First-principles data

* aqueous Si–O hydrolysis (cluster: Si(OSiH3)(OH)F-OSiH3, model for: SiO2, reagent: H2O, assisting species: NH3), associative pathway, 3 additional explicit waters, etchant concentration 1 mol/L: ωB97M-V/C-PCM//B3LYP-D4 (remark: this method missed its lab check) Gibbs energy of activation at 25 °C taken as the largest increase from the reactants or any preceding minimum 53.5 kJ mol⁻¹, log10 k (Eyring, per bond, k in s⁻¹, 25 °C, 1 M etchant) 3.4
* cleavage of the Si–N bond in the cluster model Si(OSiH3)(NH2)2–NHSiH3 of silicon oxynitride by two HF in water, microsolvated by 3 additional H2O, c(preassociated etchant) = 1 mol/L, associative path: ωB97M-V/C-PCM//B3LYP-D4 (remark: this method missed its lab check; probably overstates the barrier, as another protonated group would leave first; another path, with a much lower barrier, may be taken instead; ωB97M-V's Si-N barriers are far below those from measured etch rates) Gibbs energy of activation at 25 °C taken as the largest increase from the reactants or any preceding minimum 26.7 kJ mol⁻¹, log10 of the reaction rate per bond in 1/s from the Eyring equation at 25 °C with the preassociated etchant complex at 1 M 8.1